Computed values

Compound, Symmetry, Case, Theory, Remark, Result
ZrS2, P-3m1, "(10-10) surface, 1T polytype, 15.9 Å slab, with a stepped cut in a cell of 3.68 × 11.71 Å, for the outermost S atom", r2SCAN+rVV10, -, partial charge from Bader analysis -0.98 e; closest S-Zr contact 2.428 Å
gaseous Ni(CO)2(NCMe), -, name: (acetonitrile)dicarbonylnickel, binary-encounter-Bethe (BEB) theory on Hartree-Fock orbitals with an ωB97M-V threshold, not checked against measurements; its ionization threshold is unsure, total ionization cross section at an incident electron energy of 50 eV 11.6 Å²; total ionization cross section at an incident electron energy of 70 eV 13.2 Å²; total ionization cross section at an incident electron energy of 100 eV 13.8 Å²; total ionization cross section at an incident electron energy of 200 eV 12.3 Å²; total ionization cross section at an incident electron energy of 500 eV 8.08 Å²; total ionization cross section at an incident electron energy of 1000 eV 5.15 Å²
cubic Y2O3, Ia-3, "Cu dopant on an Y site, charge -2, on the Y site with 6 O at 2.25 to 2.33 Å", DFT-r2SCAN, such values missed their lab check, "O 1s initial-state CLS (binding-energy scale, perfect-crystal reference) of one atom at a distance of 4.0 Å from the defect centre -0.42 eV"
SnO2 in non-crystalline form, -, one triplet O2 molecule, PBE0-D3(BJ) on r2SCAN+rVV10 geometries, not checked against measurements; a learned potential made the glass; the search can miss sites where the gas takes an electron or reacts, "incorporation energy at the lowest-energy site (relative to the isolated gas species, negative if bound, median of 5 supercells) 1.25 eV"
Ru, P63/mmc, "W-C pair (W on Ru's site and interstitial C), 96-site supercell", DFT-r2SCAN, not checked against measurements, E_b of the most stable configuration found (E_b > 0 for attraction) 0.144 eV
Ge-O bond breaking by HF(aq) in GeO2 modeled as a Ge(OH)3-OGe(OH)3 cluster, -, "2 further explicit waters, etchant at 1 mol/L, associative path", ωB97M-V/C-PCM//B3LYP-D4, this method missed its lab check; the change with temperature is unreliable, common logarithm of the transition-state theory (TST) rate per bond per second in 1 molar etchant at 80 °C 4.0
Zn_Cu at the (112)[1-10] symmetric tilt grain boundary in θ-CuAl2, -, one solute atom per 0.83 nm², RPBE, not checked against measurements; the fracture surfaces are metastable, "change in Griffith work of interfacial separation per solute atom (Rice-Wang, negative if embrittling), solute kept at the site where cleavage finds it -0.22 eV"
InGaZnO4 in non-crystalline form, -, "reaction Ga-O + CH3OH → Ga-OCH3 + H-O of one molecule with one Ga-O bond, at one 1.85 Å bond picked as typical, with the attacked Ga bonded to 4 O, and the leaving O to 1 Ga, 1 Zn and 1 In at angles of 112° and 119° to the bond", rev-vdW-DF2 on r2SCAN+rVV10 geometries, the same calculation in r2SCAN+rVV10 missed its lab check on reaction energies; a learned potential made the glass; other bonds change too; the search is unsure in glasses with a metal; the molecule falls apart with no barrier; the attacked bond doesn't fully break, ΔE_r with respect to the isolated gas molecule and the empty glass host (exothermic if < 0) 2.43 eV
"thermal ALD of W on W(110) from WBr5, then HCOOH", -, "doses: 10 Pa for 2 s then 100 Pa for 10 s, with 5 s purges", a mean-field microkinetic model on r2SCAN+rVV10//rev-vdW-DF2 (worse than guessing on published processes), "this model missed its lab check; saturation is unsure, as dense layers rebuild the surface; no growth of W; that may be false, as this functional puts deposition too far uphill", net per-cycle W growth at 100 °C 0.00 atoms/nm²
amorphous Ga-Zn-O with Ga:Zn = 1:2, -, "O atom (bonded to 1 Ga and 2 Zn; 3.60 Å from the defect) at an O vacancy holding one H (charge +1; as H on metal; the missing O was bonded to 1 Ga and 3 Zn; nearest metals Ga at 1.9 Å, Zn at 2.0 Å, Zn at 2.5 Å, Zn at 2.6 Å and Zn at 3.5 Å)", DFT-r2SCAN, such values missed their lab check; a learned potential made the glass, C_Q(¹⁷O) 4.55 MHz; quadrupole asymmetry parameter η 0.86
the reaction Al(CH3)* → Al* + CH3* on Al/Cu-terminated η2-CuAl(001) (axes b < c < a), -, -, harmonic transition-state theory on RPBE//rev-vdW-DF2, -, "decadic logarithm of the forward rate coefficient in s⁻¹ at 200 °C 5.2; decadic logarithm of the forward rate coefficient in s⁻¹ at 300 °C 6.3; decadic logarithm of the forward rate coefficient in s⁻¹ at 400 °C 7.1; log10 of the reverse rate constant in s⁻¹ at 300 °C, per site at unit coverages 7.0"
amorphous In-Ga-O with In:Ga = 2:1, -, "O atom (bonded to 3 Ga; 2.78 Å from the defect) at an O vacancy holding one H (charge +1; as H on metal; the missing O was bonded to 2 In and 2 Ga; nearest metals Ga at 1.8 Å, Ga at 2.6 Å, In at 2.7 Å, Ga at 3.5 Å and Ga at 3.5 Å)", HSE06 on r2SCAN geometries, such values missed their lab check; a learned potential made the glass; includes a lasting rearrangement of the glass, C_Q(¹⁷O) 6.85 MHz